layered hexagonal (held flat) ZnO with Mg on 16.7% of the cation sites, clamped to the wurtzite phase's (0001) plane at -1% biaxial strain, one quasi-random Zn40Mg8O48 cell | LDA (remark: not checked against measurements) | lattice constant a 3.163 Å | lattice constant c 4.792 Å
amorphous phase of In-Ga-Zn-O with 2:1:2 cation stoichiometry, O atom (neighbours Zn at 1.94 Å (which has 4 O), Ga at 1.96 Å (5 O), Zn at 2.03 Å (6 O), Zn at 2.07 Å (5 O)), defect-free quenched configuration #3, spectral broadening 1 eV, measured ZnO peak used as the energy calibration standard | LAK with a full core hole on r²SCAN geometries (remark: such values missed their lab check; a learned potential made the glass) | onset of the O K-edge absorption (where the cross-section reaches 0.25 Mb) 532.45 eV | centroid of the O K-edge absorption (over 528 to 548 eV) 538.69 eV | peak energy of the O K-edge absorption (1st of 2 peaks) 534.7 eV | peak energy of the O K-edge absorption (2nd of 2 peaks) 539.8 eV
the reaction NH* → H* + N* on Ir(111) precovered with 5.8 NH per nm², 1.03 nm² cell | harmonic transition-state theory on RPBE//rev-vdW-DF2 (remark: the layer rearranges into a higher form than its reference, and a lower one may exist) | log10 of the forward rate constant in s⁻¹ (200 °C) 4.3 | log10 of the forward rate constant in s⁻¹ (300 °C) 5.9 | log10 of the forward rate constant in s⁻¹ (400 °C) 7.0 | log10 of the backward rate constant in s⁻¹ (300 °C, per site at unit coverages) 4.9
(101) boundary between twin-related grains of MnP-type NiSi | r2SCAN (remark: not checked against measurements; a lower structure may exist) | grain boundary energy 0.573 J/m² | excess volume per area 0.15 Å
dissociative ionization of gaseous BH2(AsH3) to BH2⁺ + AsH3 + 2e⁻ by electron impact | ωB97M-V//ωB97X-D3(BJ) (remark: not checked against measurements; the neutral has a lower form) | thermochemical threshold energy at 0 K 9.19 eV
the gas-phase dissociative electron attachment e⁻ + SiCl(NMe2) → Si(NMe2) + Cl⁻ | PBE0-D3(BJ)//ωB97X-D3(BJ) (remark: not checked against measurements) | thermochemical threshold energy at 0 K 0.93 eV
CoSi2 (space group Fm-3m, #225), freestanding 2.97-nm-thick (111)-oriented thin film, 29-layer slab, Si-terminated on both sides, outermost Si–Si interlayer spacing 1.53 Å before relaxation, transport along [10-1] at 300 K | PBEsol on rescaled r²SCAN geometries (remark: not checked against measurements) | ballistic conductance per width 28.7 G₀/nm | ballistic conductance per cross-sectional area 0.749 ×10¹⁵ S/m² | ratio to the bulk's ballistic conductance per area 0.931 | ratio to the bulk's conductivity (at the same constant relaxation time) 0.743
Si (space group Fd-3m, #227), Mo_i at the Lomer dislocation, Burgers vector 1/2⟨110⟩, line along ⟨110⟩, glide plane (001), core structure: 5/7 ring, one defect per 15.4 Å of line | r2SCAN (remark: this method missed its lab check; the crystal between the cell's cores is strongly sheared) | binding energy to the dislocation (positive if they attract, Fermi level 0.21 eV above the valence band) 0.73 eV | binding energy to the dislocation (positive if they attract, Fermi level 0.54 eV above the valence band) 0.73 eV
gas-phase ion-pair formation e⁻ + AsH(OMe) → As(OMe)⁺ + H⁻ + e⁻ | r²SCAN-D4//ωB97X-D3(BJ) (remark: not checked against measurements) | thermochemical threshold energy at 0 K 10.23 eV
freestanding (011)-oriented Hf0.5Zr0.5O2 thin film 4 cation layers thick, cut from the ferroelectric orthorhombic Pca2_1 phase, polar c axis, layer-by-layer Hf/Zr ordering, OH⁻ and H⁺ adsorbed on the positive and negative faces respectively, each at 1 per 37 Å² | r²SCAN+rVV10 (remark: not checked against measurements) | mean bond length in cation layer 1 (counted from the polarization's positive face) 2.083 Å | mean bond length in cation layer 2 (counted from the polarization's positive face) 2.131 Å | mean bond length in cation layer 3 (counted from the polarization's positive face) 2.143 Å | mean bond length in cation layer 4 (counted from the polarization's positive face) 2.082 Å
Si27C18O45H54 supercell representing low-k OSG (SiCOH) with 2 terminal methyls per 3 Si, one HF molecule, bottleneck of one cell, centre to nearest atom in the undisturbed glass: 2.19 Å, closest contact: H–H 1.87 Å, transition state | r²SCAN+rVV10 (remark: the glass is a bond-switching model; a lower path may be missing) | harmonic wavenumber of the guest with the glass held still (highest mode) 3960 cm-1 | harmonic wavenumber of the guest with the glass held still (2nd highest mode) 310 cm-1 | harmonic wavenumber of the guest with the glass held still (3rd highest mode) 130 cm-1 | harmonic wavenumber of the guest with the glass held still (4th highest mode) 90 cm-1 | harmonic wavenumber of the guest with the glass held still (5th highest mode) 60 cm-1
NiSi2 (space group Fm-3m, #225), freestanding 4.97-nm-thick (111)-oriented thin film, 48-atomic-layer slab, Si-terminated on both sides, unrelaxed spacing of 0.78 Å to the subsurface Ni layer | r2SCAN | relaxed interlayer spacing (layers 1 and 2 from the top) 0.707 Å | relaxed interlayer spacing (layers 2 and 3 from the top) 0.694 Å | relaxed interlayer spacing (layers 3 and 4 from the top) 1.590 Å